Formula & Symmetry & Method & Density of states at the Fermi level [per eV per atom] \\
\hline
ScNi3Ga2 & P6/mmm & r²SCAN & 0.48 \\
TaNbP2 & Imm2 & r²SCAN & 0.045 \\
PtAu8 & I4/mmm & r²SCAN & 0.26 \\
Co2RhIr & P4mm & r²SCAN & 1.10 \\